We ran HSE06 on monoclinic Ga3 Mg3 N5 [No. 10] and found that its heat of formation is -0.6 eV atom⁻¹.
We ran DD-r2SCANH with spin-orbit coupling on monoclinic Ag4 Cd1 P12 [No. 14] and found that its smallest vertical gap relative to the band gap E_g, both from DD-r2SCANH is 0.16 eV.
We ran r²SCAN on tetragonal B2 Be1 S4 [No. 82] (remark: without LO-TO splitting) and found that its top zone-centre optical mode is 707 cm-1.
We ran r²SCAN on the (1 0 0) face of tetragonal Ag1 Cu2 Se4 V1 [No. 111] and found that its surface energy σ is 0.5 J/m².